First-principles data

## Ta3TiC4 [#139], (100)-oriented surface, 8.8 Å film
r²SCAN results
mean distance to the closest neighbouring atom: 2.126 Å
slab thickness d between the centres of the outermost atoms: 6.762 Å
shortest interatomic distance: 2.037 Å